Simulation summary

PBEsol+D3(BJ) predicts that the (100) surface plane of tetragonal Mg2Zn3S4Se (I-4m2, no. 119) (7.8 Å slab) (remark: doubtful: it includes the strain energy of another functional's geometry) has a surface energy per unit area of 0.83 J/m^2. r2SCAN predicts that the point defect Va_{O}^0 (site 1 of 8) in monoclinic ordered Hf0.25Ti0.75O2 (Cm, no. 8) (periodic cell with 36 atoms) has a mean outward relaxation of the nearest neighbours around the defect of 0.229 Å and a maximum displacement of a host atom from its unrelaxed position of 0.424 Å. r2SCAN gives the point defect H_{i}^0 in orthorhombic ordered AlAs0.5Sb0.5 (Pmm2, no. 25) (48-atom simulation cell, with respect to the elemental phases) (remark: doubtful) a defect formation enthalpy ΔHf of 1.40 eV. PBEsol predicts that trigonal TlMnSbI6 (P312, no. 149) (remark: without LO-TO splitting) has a highest phonon wavenumber at q = 0 (without LO–TO splitting) of 157 cm⁻¹. PBEsol predicts that rhombohedral RhPtCu2 (R3m, no. 160) has an E_form of -0.01 eV/atom. HSE12 predicts that the (110) surface plane of tetragonal ordered MgIn0.75Ga0.25 (P4/mmm, no. 123) (6.8 Å slab) has a computed E_gap of 0.00 eV. PBEsol gives the (10-10) surface of La3ZnIn2 (P-3m1) (9.4 Å film) a surface energy per unit area of 0.90 J/m^2. r2SCAN gives the point defect Au_{Ga} in wurtzite gallium mononitride (P63mc, no. 186) (25% Au doping) a lattice parameter a of 3.200 Å, a unit cell dimension c of 5.480 Å, a mean dopant-site bond length (CN = 4) of 2.143 Å and a lattice volume change on a per-atom basis of 6.838 %. HSE06 predicts that Al substituting for Fe in Yb2FeS4 (I41/amd) (1 in 4) (remark: 4f moments left out) has a M_tot per cell of 11.74 μ_B and a maximum local spin moment of 3.469 μ_B. HSE06 gives a neutral C-on-Si antisite (next to 3 C) in Si3C (P-3m1) (32-atom cell) a density of states N(E) averaged over approximately EF ± 0.4 eV of 0.124 states/eV per atom. rev-vdW-DF2 predicts that Sc4ZnPt7 (P1) (close pair) (remark: doubtful: it includes the strain energy of another functional's geometry) has an E(pair) − E(isolated defects) of 0.420 eV. PBEsol predicts that the point defect Sc_{Y} in tetragonal YPtCuGa2 (P4/nmm, no. 129) (1-in-6 replacement) (remark: doubtful: it relaxed to a cell whose proportions differ from the given one's by over 8%) has a substitutional energy of 0.73 eV. r2SCAN predicts that a neutral Y vacancy (next to 3 P and 2 Se) in Y8P4Se3 (C2/m) (30-atom cell) has a density of states N(E) averaged over approximately EF ± 0.4 eV of 0.348 states/eV per atom. LDA predicts that the (100) surface of HPN2 (P212121) (7.0 Å film) has an ionization energy of 6.02 eV. r2SCAN gives the (010) surface plane of monoclinic Hf3Ti2TaN6 (C2/m, no. 12) (14.0 Å slab) a surface energy per unit area of 2.71 J/m^2. SevenNet-0 (machine-learned potential) gives orthorhombic Y2MnFe3Ge4 (C222, no. 21) a Hill-averaged shear modulus GH of 25.00 GPa, a Hill-averaged Young's modulus of 66.63 GPa, a maximum zone-centre phonon frequency ω_max of the modelled cell of 251.8 cm⁻¹, an YMn2Ge2–YFe2Ge2 mixing energy (I4/mmm endmembers as reference) of 6.415 meV/atom, a Poisson's ratio (Voigt–Reuss–Hill average) of 0.333 and a polycrystalline longitudinal sound velocity of 3.806 km s⁻¹.